As measured, AuAl (distorted MnP (B31) type, P21/m) has a density of 11 g/cm³ (X-ray density, Guinier X-ray diffraction).
Task: estimate the r2SCAN meta-GGA result for orthorhombic AuAl (space group P2_12_12_1).
Answer: theoretical density 10.78 g/cc, decomposition energy ΔEd (compound minus competing phases) 32 meV atom⁻¹, cohesive energy per atom 3.88 eV per atom and DOS at EF 0.22 per eV per atom

Q: What does r²SCAN+rVV10 give for orthorhombic BaTa2Se2S2 (space group Pmm2)?
A: The theoretical density is 7.44 g/cc, the decomposition energy ΔEd (compound minus competing phases) is 31 meV atom⁻¹ and the cohesive energy per atom is 5.83 eV per atom.

Q: What does r2SCAN meta-GGA give for GdAlO2 (space group P4/mmm)?
A: The theoretical density is 7.39 g/cc, the decomposition energy ΔEd (compound minus competing phases) is 327 meV atom⁻¹, the cohesive energy per atom is 6.09 eV per atom and the DOS at EF is 0.02 per eV per atom.

Task: estimate the r2SCAN meta-GGA result for La3Sc2AlO9 (space group C2/c).
Answer: theoretical density 6.01 g/cc, decomposition energy ΔEd (compound minus competing phases) 28 meV atom⁻¹ and cohesive energy per atom 6.99 eV per atom

Task: estimate the r2SCAN meta-GGA result for orthorhombic Al2Ge (space group Imma).
Answer: theoretical density 3.77 g/cc, decomposition energy ΔEd (compound minus competing phases) 80 meV atom⁻¹, cohesive energy per atom 3.61 eV per atom and DOS at EF 0.31 per eV per atom

Q: What does r2SCAN meta-GGA give for hexagonal MoTcP2 (space group P6_3/mmc)?
A: The theoretical density is 7.47 g/cc, the decomposition energy ΔEd (compound minus competing phases) is 55 meV atom⁻¹, the cohesive energy per atom is 5.28 eV per atom and the DOS at EF is 0.49 per eV per atom.

Q: What does r2SCAN meta-GGA give for trigonal Al3C2 (space group P3m1) (NSP calculation)?
A: The theoretical density is 2.90 g/cc, the cohesive energy per atom is 5.38 eV per atom and the DOS at EF is 0.031 per eV per atom.

Experimentally, CsFeBP3O11 (phase not stated) has a density of 3.434 g/cm³ (orthorhombic, calculated from X-ray cell).
Task: estimate the r²SCAN+U result for orthorhombic CsFeBP3O11 (space group Pnma).
Answer: theoretical density 3.31 g/cc and decomposition energy ΔEd (compound minus competing phases) 11 meV atom⁻¹